In6PN5 (P31m)
functional: PET-OMAD-S (machine-learned potential)
polycrystalline shear modulus in the Voigt-Reuss-Hill approximation: 45.10 GPa
Hill-averaged Young's modulus: 119.7 GPa
C11: 179.9 GPa
C12: 89.08 GPa
C13: 75.04 GPa
C33: 200.1 GPa

Sn3N4 (I-43d)
functional: DFT-LDA
polycrystalline shear modulus in the Voigt-Reuss-Hill approximation: 56.83 GPa
Hill-averaged Young's modulus: 145.1 GPa
C11: 143.1 GPa
C12: 90.46 GPa
C44: 94.54 GPa
observed: Sn3N4 (γ, spinel, Fd-3m): shear modulus = 64 GPa (nanoindentation)

CaCu5 (P6/mmm)
functional: DFT (PBE)
formation energy: -0.13 eV per atom

NaYAsBr (P4/mmm), -2% biaxial strain in the (001) plane
functional: CHGNet 0.3.0 (machine-learned potential)
average volume per atom: 24.8 Å3/atom